Simulation summary

Crystal, Symmetry, Functional, Result, experimental value
DyGaSn, "Cmcm, No. 63", r2SCAN, theoretical density 8.19 g/cm³; decomposition energy ΔE_d (compound minus competing phases) 136 meV atom⁻¹; electronic DOS g(E_F) 0.43 per eV per atom, -
Au2Si, "Fm-3m, No. 225", PBEsol, theoretical density 13.31 g/cm³; decomposition energy ΔE_d (compound minus competing phases) 27 meV atom⁻¹; electronic DOS g(E_F) 0.37 per eV per atom, -
Cs3KGe, I-43m, r2SCAN, theoretical density 2.17 g/cm³; decomposition energy ΔE_d (compound minus competing phases) 51 meV atom⁻¹; cohesive energy per atom 1.44 eV atom⁻¹; electronic DOS g(E_F) 0.79 per eV per atom, -
Fe9O10, "P-1, No. 2", r²SCAN+U, theoretical density 5.55 g/cm³; decomposition energy ΔE_d (compound minus competing phases) 42 meV atom⁻¹, -
Ta8WRe3Au12, "P4mm, No. 99", r2SCAN, theoretical density 18.58 g/cm³; decomposition energy ΔE_d (compound minus competing phases) 68 meV atom⁻¹; cohesive energy per atom 5.77 eV atom⁻¹; electronic DOS g(E_F) 0.42 per eV per atom, -
Cs6CdTl6Pb6, "R-3, No. 148", r2SCAN, theoretical density 6.92 g/cm³; decomposition energy ΔE_d (compound minus competing phases) 21 meV atom⁻¹; cohesive energy per atom 2.06 eV atom⁻¹, -
IrSi, P213, r2SCAN, theoretical density 13.81 g/cm³; decomposition energy ΔE_d (compound minus competing phases) 131 meV atom⁻¹; cohesive energy per atom 6.50 eV atom⁻¹; electronic DOS g(E_F) 0.07 per eV per atom, IrSi (Pnma): density = 13.1 g/cm³
In2SnTe, "I-42d, No. 122", r²SCAN+rVV10, theoretical density 5.51 g/cm³; cohesive energy per atom 3.02 eV atom⁻¹, -
Co4InGe3, "R3, No. 146", r2SCAN, theoretical density 8.96 g/cm³; decomposition energy ΔE_d (compound minus competing phases) 139 meV atom⁻¹; cohesive energy per atom 4.06 eV atom⁻¹; electronic DOS g(E_F) 0.22 per eV per atom, -
BaSr2Nb4O8Te, P21/m, r2SCAN, theoretical density 6.07 g/cm³; decomposition energy ΔE_d (compound minus competing phases) 63 meV atom⁻¹; cohesive energy per atom 6.25 eV atom⁻¹, -
Mg4CdZnSbAs3, "P3m1, No. 156", r2SCAN, theoretical density 4.71 g/cm³; decomposition energy ΔE_d (compound minus competing phases) 53 meV atom⁻¹; cohesive energy per atom 2.57 eV atom⁻¹, -
Fe3Co4Ni8Ga, I4/mmm, r2SCAN, theoretical density 8.93 g/cm³; decomposition energy ΔE_d (compound minus competing phases) 57 meV atom⁻¹; cohesive energy per atom 4.67 eV atom⁻¹; electronic DOS g(E_F) 0.70 per eV per atom, -